Calculated properties

Calculations on Sn3Cd2O8 (C2/m, monoclinic) with r2SCAN meta-GGA yield a ρ of 6.67 g/cm3, a decomposition energy ΔE_d (compound minus competing phases) of 41 meV/atom and a crystal binding energy relative to isolated atoms of 4.32 eV per atom.
With r2SCAN meta-GGA, we obtain for PtOsZr2Sb2 (I-42d, tetragonal) a ρ of 10.48 g/cm3, a decomposition energy ΔE_d (compound minus competing phases) of -142 meV/atom and a crystal binding energy relative to isolated atoms of 5.98 eV per atom.